DFT results

DFT-PBEsol gives BiSbO3 (P21/c) a ρ_calc of 7.33 g/cm^3.